{"formula": "a-SiO2 surface at a coverage of 4.1 OH/nm²", "case": "band of the rock of CH3 bonded to C (mixed with the C-C stretch of CH2 bonded to C and Si; wag of CH2 bonded to C and Si; one mode per cell) at the reacting site after the step O-H* + O-Si(nPr)Cl2* → (O)2Si(nPr)Cl* + HCl (earlier: Si(nPr)Cl3 binds at O-H and loses Cl as HCl), cell covering 1.5 square nanometres", "xc": "r²SCAN+rVV10", "remark": "not checked against measurements; one small patch, and a learned potential made the glass; the product may have lower forms", "infrared band strength per cell for out-of-plane polarisation [km/mol]": 0.1}